DFT results

Crystal; Method; E_b [eV]; log₁₀ of the V_th drift in mV; log10 of the gate leakage current density in A/cm²; Decimal logarithm of the random telegraph signal noise in µV
HfO₂:Zr (4 nm, uncomplexed Zr) on SiO₂ (1.4 nm); r2SCAN (Freysoldt); 0.000; -0.348; -4.69; 2.49